{"compound": "Ruddlesden-Popper Sr2TiO4 with 2 Al for Ti and 1 O vacancy in 4 formula units", "system": "lowest arrangement found, stress-free, space group Cmmm, the ideal Ruddlesden-Popper cell's axes a ≤ b, single domain at 0 K and fixed strain", "method": "DFT-PBEsol", "remark": "the same calculation in r2SCAN+rVV10 missed its lab check", "ΔD/(ε0 ΔE) along b between E = ±1 MV/cm": 46.4, "P_ind along b at 1 MV/cm [μC cm⁻²]": 4.02, "b-axis energy storage density (ESD) at 1 MV/cm [J/cm³]": 1.95}
{"compound": "rutile TiO2 with 1 La for Ti and 1 V for Ti in 8 formula units", "system": "lowest arrangement found, stress-free, space group P1, the ideal rutile cell's axes a ≤ b, single domain at 0 K and fixed strain", "method": "r²SCAN+rVV10 with PBEsol's Born charges and ε∞", "remark": "this method missed its lab check; the rutile cell is partly reconstructed; the cell is polar, so this may be a frozen ferroelectric's response; undoped rutile TiO2 comes out much too soft", "large-signal εr (E ∥ c, ±1 MV/cm)": 36.3, "field-induced polarization at 1 MV/cm along c (stiffer field polarity) [μC cm⁻²]": 3.09, "capacitive energy density on charging to 1 MV/cm along +c or −c, whichever is dielectrically stiffer [J/cm³]": 1.54, "field-induced polarisation along c at 1 MV/cm, softer sense [μC cm⁻²]": 3.16, "stored energy density W at E = 1 MV/cm (E ∥ c, softer sense) [J/cm³]": 1.58}
{"compound": "perovskite-type SrTiO3/LaScO3 superlattice with (111) interfaces", "system": "1 and 1 cation planes in turn, stress-free, space group Pc, pseudocubic axes a ≤ b ≤ c, single domain at 0 K and fixed strain", "method": "DFT (LDA)", "remark": "the same calculation in r2SCAN+rVV10 missed its lab check; the cell is polar, so this may be a frozen ferroelectric's response; omits the quantum motion that keeps real SrTiO3 non-polar", "finite-field dielectric constant along the stacking direction between ±1 MV/cm": 41.0, "polarization induced by 1 MV/cm (normal to the layers, in the stiffer sense) [μC/cm²]": 3.53, "energy density stored at 1 MV/cm (normal to the layers, in the stiffer sense) [J/cm³]": 1.75, "polarization induced by 1 MV/cm (normal to the layers, in the softer sense) [μC/cm²]": 3.56, "energy density stored at 1 MV/cm (normal to the layers, in the softer sense) [J/cm³]": 1.77}
{"compound": "Ba-substituted perovskite SrTiO3 (4 Ba on Sr sites per 8 formula units)", "system": "one quasi-random cell, (110) film at +2% biaxial strain, space group Cc, pseudocubic axes a ≤ b, single domain at 0 K and fixed strain", "method": "r²SCAN+rVV10 with PBEsol's Born charges and ε∞", "remark": "this method missed its lab check; for one orientation of the dopants; the cell is polar, so this may be a frozen ferroelectric's response; omits the quantum motion that keeps real SrTiO3 non-polar", "cross-plane relative permittivity εr from the D–E chord between ±1 MV/cm": 80.1, "induced out-of-plane polarisation at a field of 1 MV/cm [μC cm⁻²]": 7.00, "energy density ∫E dP on charging to 1 MV/cm along the surface normal [J/cm³]": 3.72}
{"compound": "rutile-structured TiO2", "system": "(100) film at +0.5% biaxial strain, space group Pnnm, the ideal rutile cell's axes, single domain at 0 K and fixed strain", "method": "DFT (LDA)", "remark": "the same calculation in r2SCAN+rVV10 missed its lab check; undoped rutile TiO2 comes out much too soft", "cross-plane relative permittivity εr from the D–E chord between ±1 MV/cm": 184, "induced out-of-plane polarisation at a field of 1 MV/cm [μC cm⁻²]": 16.25, "energy density ∫E dP on charging to 1 MV/cm along the surface normal [J/cm³]": 7.77}
{"compound": "Ruddlesden-Popper phase Ba3Hf2O7", "system": "single-domain (001) film, 0% epitaxial strain, I4/mmm phase, parent Ruddlesden-Popper axes a ≤ b, T = 0 K, fixed strain", "method": "DFT (LDA)", "remark": "not checked against measurements", "cross-plane relative permittivity εr from the D–E chord between ±1 MV/cm": 22.4, "induced out-of-plane polarisation at a field of 1 MV/cm [μC cm⁻²]": 1.89, "energy density ∫E dP on charging to 1 MV/cm along the surface normal [J/cm³]": 0.94}
{"compound": "(Y, W) co-doped anatase TiO2 (2 Y_Ti + 1 W_Ti in 8 f.u.)", "system": "lowest-energy config. found, stress = 0, SG P1, ideal anatase axes, a ≤ b, single domain, const. strain, T = 0 K", "method": "DFT-PBEsol", "remark": "the same calculation in r2SCAN+rVV10 missed its lab check; the anatase cell is partly reconstructed; seems to include a switch that may be irreversible; the cell is polar, so this may be a frozen ferroelectric's response", "ΔD/(ε0 ΔE) along b between E = ±1 MV/cm": 95.5, "ΔPb at 1 MV/cm (stiffer polarity) [μC cm⁻²]": 3.05, "stored energy density U under an electric field of 1 MV/cm in the less polarizable sense along b [J/cm³]": 1.47, "field-induced polarization at 1 MV/cm along b in the softer sense [μC cm⁻²]": 13.68, "energy-storage density W at E = 1 MV/cm (E ∥ b, softer polarity) [J/cm³]": 2.50}
{"compound": "La/N co-doped SrTiO3 perovskite (1 La replacing Sr and 1 N replacing O per 8 f.u.)", "system": "most stable configuration found, fully relaxed, C2 symmetry, pseudocubic a ≤ b ≤ c, clamped single-domain values at 0 K", "method": "DFT (LDA)", "remark": "the same calculation in r2SCAN+rVV10 missed its lab check; functionals disagree on whether it's polar; the cell is polar, so this may be a frozen ferroelectric's response; omits the quantum motion that keeps real SrTiO3 non-polar", "large-signal εr (E ∥ c, ±1 MV/cm)": 189, "induced polarization ΔPc (E ∥ c, 1 MV/cm) [μC cm⁻²]": 16.68, "c-axis energy storage density (ESD) at 1 MV/cm [J/cm³]": 6.25}
{"compound": "Zr-substituted anatase TiO2 (5 Zr on Ti sites per 8 formula units)", "system": "single stress-free SQS cell, P2, axes as in undistorted anatase, a ≤ b, mechanically clamped monodomain at 0 K", "method": "r²SCAN+rVV10 with PBEsol's Born charges and ε∞", "remark": "this method missed its lab check", "ΔD/(ε0 ΔE) along b between E = ±1 MV/cm": 27.3, "P_ind along b at 1 MV/cm [μC cm⁻²]": 2.33, "b-axis energy storage density (ESD) at 1 MV/cm [J/cm³]": 1.16}
{"compound": "rutile cell of 12 TiO2 formula units with 2 Ti replaced with Al and 1 O atom removed", "system": "one quasi-random cell, stress-free, space group P1, the ideal rutile cell's axes a ≤ b, single domain at 0 K and fixed strain", "method": "DFT-PBEsol", "remark": "the same calculation in r2SCAN+rVV10 missed its lab check; the cell is polar, so this may be a frozen ferroelectric's response; undoped rutile TiO2 comes out much too soft", "large-signal εr (E ∥ c, ±1 MV/cm)": 168, "field-induced polarization at 1 MV/cm along c (stiffer field polarity) [μC cm⁻²]": 13.75, "capacitive energy density on charging to 1 MV/cm along +c or −c, whichever is dielectrically stiffer [J/cm³]": 6.24, "field-induced polarisation along c at 1 MV/cm, softer sense [μC cm⁻²]": 15.76, "stored energy density W at E = 1 MV/cm (E ∥ c, softer sense) [J/cm³]": 7.16}
{"compound": "Si-substituted rutile TiO2 (1 Si_Ti per 8-f.u. cell)", "system": "monodomain C2/m phase under (110) epitaxial strain of -2%, referred to ideal rutile axes a ≤ b, fixed-strain response at 0 K", "method": "DFT (LDA)", "remark": "the same calculation in r2SCAN+rVV10 missed its lab check; for one orientation of the dopants; undoped rutile TiO2 comes out much too soft", "cross-plane relative permittivity εr from the D–E chord between ±1 MV/cm": 59.5, "induced out-of-plane polarisation at a field of 1 MV/cm [μC cm⁻²]": 5.18, "energy density ∫E dP on charging to 1 MV/cm along the surface normal [J/cm³]": 2.60}
{"compound": "rutile cell of 8 TiO2 formula units with substitution of 1 Al for Ti and 1 F for O", "system": "lowest-energy config. found, (110) film, -2% biaxial strain, SG Cm, ideal rutile axes a ≤ b, single-domain, 0 K, const. strain", "method": "DFT (LDA)", "remark": "the same calculation in r2SCAN+rVV10 missed its lab check; the cell is polar, so this may be a frozen ferroelectric's response; undoped rutile TiO2 comes out much too soft", "cross-plane relative permittivity εr from the D–E chord between ±1 MV/cm": 84.4, "out-of-plane induced polarization at 1 MV/cm (stiffer sense) [μC cm⁻²]": 5.93, "stored energy density at an out-of-plane field of 1 MV/cm in the stiffer direction [J/cm³]": 2.78}
{"compound": "B1 MgO", "system": "(001) film at 0% biaxial strain, space group Fm-3m, pseudocubic axes a ≤ b, single domain at 0 K and fixed strain", "method": "DFT (LDA)", "remark": "not checked against measurements; r2SCAN+rVV10 misses the rise in permittivity seen in real (Be,Mg)O films", "cross-plane relative permittivity εr from the D–E chord between ±1 MV/cm": 9.43, "induced out-of-plane polarisation at a field of 1 MV/cm [μC cm⁻²]": 0.75, "energy density ∫E dP on charging to 1 MV/cm along the surface normal [J/cm³]": 0.37}
{"compound": "Ba-substituted perovskite SrTiO3 (3 Ba on Sr sites per 4 formula units)", "system": "lowest arrangement found, (001) film at +2% biaxial strain, space group Pmm2, pseudocubic axes a ≤ b, single domain at 0 K and fixed strain", "method": "r²SCAN+rVV10 with PBEsol's Born charges and ε∞", "remark": "this method missed its lab check; for one orientation of the dopants; the cell is polar, so this may be a frozen ferroelectric's response; omits the quantum motion that keeps real SrTiO3 non-polar", "cross-plane relative permittivity εr from the D–E chord between ±1 MV/cm": 103, "induced out-of-plane polarisation at a field of 1 MV/cm [μC cm⁻²]": 9.06, "energy density ∫E dP on charging to 1 MV/cm along the surface normal [J/cm³]": 4.21}
{"compound": "perovskite SrTiO3 with 2 Zr for Ti in 8 formula units", "system": "one quasi-random cell, stress-free, space group Cc, pseudocubic axes a ≤ b ≤ c, single domain at 0 K and fixed strain", "method": "r²SCAN+rVV10 with PBEsol's Born charges and ε∞", "remark": "this method missed its lab check; seems to include a switch that may be irreversible; the cell is polar, so this may be a frozen ferroelectric's response; omits the quantum motion that keeps real SrTiO3 non-polar", "ΔD/(ε0 ΔE) along b between E = ±1 MV/cm": 166, "ΔPb at 1 MV/cm (stiffer polarity) [μC cm⁻²]": 8.53, "stored energy density U under an electric field of 1 MV/cm in the less polarizable sense along b [J/cm³]": 3.56, "field-induced polarization at 1 MV/cm along b in the softer sense [μC cm⁻²]": 20.63, "energy-storage density W at E = 1 MV/cm (E ∥ b, softer polarity) [J/cm³]": 3.57}
{"compound": "TiO2 (rutile, 16 f.u.) with Sc-for-Ti substitution (×3) and interstitial Sc (×1)", "system": "lowest-energy arrangement identified, unstressed, P1, a ≤ b in the ideal rutile setting, single-domain constant-strain response at 0 K", "method": "DFT (LDA)", "remark": "the same calculation in r2SCAN+rVV10 missed its lab check; the rutile cell can't hold a distortion that may lower it; undoped rutile TiO2 comes out much too soft", "large-signal εr (E ∥ c, ±1 MV/cm)": 58.6, "field-induced polarization at 1 MV/cm along c (stiffer field polarity) [μC cm⁻²]": 5.05, "capacitive energy density on charging to 1 MV/cm along +c or −c, whichever is dielectrically stiffer [J/cm³]": 2.53, "field-induced polarisation along c at 1 MV/cm, softer sense [μC cm⁻²]": 5.15, "stored energy density W at E = 1 MV/cm (E ∥ c, softer sense) [J/cm³]": 2.59}
{"compound": "rutile cell of 8 TiO2 formula units in which 2 Ga and 1 W occupy Ti sites", "system": "lowest-energy arrangement identified, unstressed, C2, a ≤ b in the ideal rutile setting, single-domain constant-strain response at 0 K", "method": "r²SCAN+rVV10 with PBEsol's Born charges and ε∞", "remark": "this method missed its lab check; functionals disagree on whether it's polar; seems to include a switch that may be irreversible; the cell is polar, so this may be a frozen ferroelectric's response; undoped rutile TiO2 comes out much too soft", "ΔD/(ε0 ΔE) along b between E = ±1 MV/cm": 197, "ΔPb at 1 MV/cm (stiffer polarity) [μC cm⁻²]": 10.58, "stored energy density U under an electric field of 1 MV/cm in the less polarizable sense along b [J/cm³]": 4.04, "field-induced polarization at 1 MV/cm along b in the softer sense [μC cm⁻²]": 24.15, "energy-storage density W at E = 1 MV/cm (E ∥ b, softer polarity) [J/cm³]": 4.17}
{"compound": "defective CaTiO3 in the perovskite structure with 1 Ca vacancy and 2 Ti-site Nb per 8 f.u.", "system": "most stable configuration found, fully relaxed, P1 symmetry, pseudocubic a ≤ b ≤ c, clamped single-domain values at 0 K", "method": "DFT (LDA)", "remark": "the same calculation in r2SCAN+rVV10 missed its lab check; the cell is polar, so this may be a frozen ferroelectric's response; r2SCAN+rVV10 overestimates undoped CaTiO3's permittivity", "secant permittivity along a between ±1 MV/cm": 104, "ΔPa at E = 1 MV/cm (stiffer polarity) [μC cm⁻²]": 8.65, "energy storage density (ESD) at 1 MV/cm in the stiffer of the ±a directions [J/cm³]": 4.15, "induced polarization P_ind (1 MV/cm, E ∥ a, softer sense) [μC cm⁻²]": 9.52, "energy-storage density W at E = 1 MV/cm (E ∥ a, softer sense) [J/cm³]": 4.78}
{"compound": "Ruddlesden-Popper phase Ca2HfO4", "system": "(001) film at -2% biaxial strain, space group Pbca, the ideal Ruddlesden-Popper cell's axes a ≤ b, single domain at 0 K and fixed strain", "method": "DFT (LDA)", "remark": "not checked against measurements", "cross-plane relative permittivity εr from the D–E chord between ±1 MV/cm": 15.3, "induced out-of-plane polarisation at a field of 1 MV/cm [μC cm⁻²]": 1.27, "energy density ∫E dP on charging to 1 MV/cm along the surface normal [J/cm³]": 0.63}
{"compound": "Ba-substituted perovskite SrTiO3 (6 Ba on Sr sites per 8 formula units)", "system": "one quasi-random cell, stress-free, space group Cm, pseudocubic axes a ≤ b ≤ c, single domain at 0 K and fixed strain", "method": "DFT (LDA)", "remark": "the same calculation in r2SCAN+rVV10 missed its lab check; seems to include a switch that may be irreversible; the cell is polar, so this may be a frozen ferroelectric's response; omits the quantum motion that keeps real SrTiO3 non-polar", "secant permittivity along a between ±1 MV/cm": 245, "ΔPa at E = 1 MV/cm (stiffer polarity) [μC cm⁻²]": 8.81, "energy storage density (ESD) at 1 MV/cm in the stiffer of the ±a directions [J/cm³]": 3.63, "induced polarization P_ind (1 MV/cm, E ∥ a, softer sense) [μC cm⁻²]": 34.41, "energy-storage density W at E = 1 MV/cm (E ∥ a, softer sense) [J/cm³]": 3.05}
{"compound": "perovskite-type BaSnO3", "system": "-3% biaxially strained (001) film, I4/mcm structure, pseudo-cubic axes a ≤ b, single-domain fixed-strain response at 0 K", "method": "r²SCAN+rVV10 with PBEsol's Born charges and ε∞", "remark": "not checked against measurements", "cross-plane relative permittivity εr from the D–E chord between ±1 MV/cm": 21.7, "induced out-of-plane polarisation at a field of 1 MV/cm [μC cm⁻²]": 1.83, "energy density ∫E dP on charging to 1 MV/cm along the surface normal [J/cm³]": 0.91}
{"compound": "Hf-substituted rutile TiO2 (1 Hf_Ti per 8-f.u. cell)", "system": "film orientation: (101), in-plane lattice: clamped to IrO2, space group: P-1, axes: ideal rutile cell, single domain, temperature: 0 K, fixed strain", "method": "r²SCAN+rVV10 with PBEsol's Born charges and ε∞", "remark": "this method missed its lab check; for one orientation of the dopants; undoped rutile TiO2 comes out much too soft", "cross-plane relative permittivity εr from the D–E chord between ±1 MV/cm": 246, "induced out-of-plane polarisation at a field of 1 MV/cm [μC cm⁻²]": 21.70, "energy density ∫E dP on charging to 1 MV/cm along the surface normal [J/cm³]": 7.91}
{"compound": "Ba-substituted perovskite SrTiO3 (1 Ba on Sr sites per 4 formula units)", "system": "(110) film clamped to the lattice of SrRuO3, space group Pm, pseudocubic axes a ≤ b, single domain at 0 K and fixed strain", "method": "r²SCAN+rVV10 with PBEsol's Born charges and ε∞", "remark": "this method missed its lab check; functionals give different space groups; for one orientation of the dopants; seems to include a switch that may be irreversible; the cell is polar, so this may be a frozen ferroelectric's response; omits the quantum motion that keeps real SrTiO3 non-polar", "cross-plane relative permittivity εr from the D–E chord between ±1 MV/cm": 318, "out-of-plane induced polarization at 1 MV/cm (stiffer sense) [μC cm⁻²]": 7.46, "stored energy density at an out-of-plane field of 1 MV/cm in the stiffer direction [J/cm³]": 3.29}
{"compound": "perovskite-type SrHfO3", "system": "film orientation (001), biaxial strain +1%, space group Pnma (No. 62), pseudocubic frame with a ≤ b, single domain, temperature 0 K, constant strain", "method": "DFT (LDA)", "remark": "not checked against measurements", "cross-plane relative permittivity εr from the D–E chord between ±1 MV/cm": 27.6, "induced out-of-plane polarisation at a field of 1 MV/cm [μC cm⁻²]": 2.35, "energy density ∫E dP on charging to 1 MV/cm along the surface normal [J/cm³]": 1.18}
{"compound": "rutile cell of 8 TiO2 formula units with 1 Ti replaced with Mg and 1 O atom removed", "system": "RuO2-clamped (101) epitaxial film, most stable arrangement identified, space group P1, ideal rutile axis convention, fixed-strain monodomain values at 0 K", "method": "DFT-PBEsol", "remark": "the same calculation in r2SCAN+rVV10 missed its lab check; for one orientation of the dopants; the cell is polar, so this may be a frozen ferroelectric's response; undoped rutile TiO2 comes out much too soft", "cross-plane relative permittivity εr from the D–E chord between ±1 MV/cm": 89.8, "out-of-plane induced polarization at 1 MV/cm (stiffer sense) [μC cm⁻²]": 7.85, "stored energy density at an out-of-plane field of 1 MV/cm in the stiffer direction [J/cm³]": 3.85}
{"compound": "Ga/Ta-substituted SrHfO3 in the perovskite structure (1 Hf-site Ga and 1 Hf-site Ta per 8 f.u.)", "system": "lowest arrangement found, stress-free, space group P-1, pseudocubic axes a ≤ b ≤ c, single domain at 0 K and fixed strain", "method": "DFT-PBEsol", "remark": "not checked against measurements", "large-signal εr (E ∥ c, ±1 MV/cm)": 35.5, "induced polarization ΔPc (E ∥ c, 1 MV/cm) [μC cm⁻²]": 3.05, "c-axis energy storage density (ESD) at 1 MV/cm [J/cm³]": 1.53}
{"compound": "perovskite-type SrTiO3/BaTiO3 superlattice with (110) interfaces", "system": "1 and 1 cation planes in turn, stress-free, space group Pm, pseudocubic axes a ≤ b, single domain at 0 K and fixed strain", "method": "DFT (LDA)", "remark": "the same calculation in r2SCAN+rVV10 missed its lab check; seems to include a switch that may be irreversible; the cell is polar, so this may be a frozen ferroelectric's response; omits the quantum motion that keeps real SrTiO3 non-polar", "finite-field dielectric constant along the stacking direction between ±1 MV/cm": 311, "polarization induced by 1 MV/cm (normal to the layers, in the stiffer sense) [μC/cm²]": 7.24, "energy density stored at 1 MV/cm (normal to the layers, in the stiffer sense) [J/cm³]": 3.16, "polarization induced by 1 MV/cm (normal to the layers, in the softer sense) [μC/cm²]": 47.60, "energy density stored at 1 MV/cm (normal to the layers, in the softer sense) [J/cm³]": 3.23}
{"compound": "perovskite-type GdScO3", "system": "+1% biaxially strained (001) film, P21/m structure, pseudo-cubic axes a ≤ b, single-domain fixed-strain response at 0 K", "method": "DFT (LDA)", "remark": "not checked against measurements", "cross-plane relative permittivity εr from the D–E chord between ±1 MV/cm": 22.0, "induced out-of-plane polarisation at a field of 1 MV/cm [μC cm⁻²]": 1.86, "energy density ∫E dP on charging to 1 MV/cm along the surface normal [J/cm³]": 0.93}
{"compound": "anatase-type TiO2 doped with 1 Ti-site La and 1 O-site Cl per 8 formula units", "system": "lowest-energy config. found, zero-stress cell, s.g. Cm, ideal-anatase axes a ≤ b, monodomain, const. strain, 0 K", "method": "DFT-PBEsol", "remark": "the same calculation in r2SCAN+rVV10 missed its lab check; the anatase cell is partly reconstructed; its symmetry isn't settled", "secant permittivity along a between ±1 MV/cm": 35.1, "electric-field-induced polarisation in the a direction at 1 MV/cm [μC cm⁻²]": 3.02, "stored energy density at 1 MV/cm along a [J/cm³]": 1.50}
{"compound": "anatase TiO2 with 1 Ge for Ti in 16 formula units", "system": "stress-free, space group P-4m2, the ideal anatase cell's axes a ≤ b, single domain at 0 K and fixed strain", "method": "r²SCAN+rVV10 with PBEsol's Born charges and ε∞", "remark": "this method missed its lab check", "ΔD/(ε0 ΔE) along b between E = ±1 MV/cm": 49.5, "P_ind along b at 1 MV/cm [μC cm⁻²]": 4.29, "b-axis energy storage density (ESD) at 1 MV/cm [J/cm³]": 2.15}
{"compound": "anatase-type TiO2 doped with 1 Ti-site Sr and 2 O-site F per 16 formula units", "system": "most stable configuration found, cell and ions fully relaxed, P-4m2 symmetry, ideal anatase axes (a ≤ b), single-domain response at fixed strain, T = 0 K", "method": "DFT-PBEsol", "remark": "the same calculation in r2SCAN+rVV10 missed its lab check", "ΔD/(ε0 ΔE) along b between E = ±1 MV/cm": 51.6, "P_ind along b at 1 MV/cm [μC cm⁻²]": 4.48, "b-axis energy storage density (ESD) at 1 MV/cm [J/cm³]": 2.23}
{"compound": "(La, Al) co-doped Ruddlesden-Popper Sr2TiO4 (1 La on Sr sites and 1 Al on Ti sites per 4 formula units)", "system": "lowest arrangement found, stress-free, space group Pmm2, the ideal Ruddlesden-Popper cell's axes a ≤ b, single domain at 0 K and fixed strain", "method": "DFT-PBEsol", "remark": "the same calculation in r2SCAN+rVV10 missed its lab check", "ΔD/(ε0 ΔE) along b between E = ±1 MV/cm": 61.4, "P_ind along b at 1 MV/cm [μC cm⁻²]": 5.35, "b-axis energy storage density (ESD) at 1 MV/cm [J/cm³]": 2.41}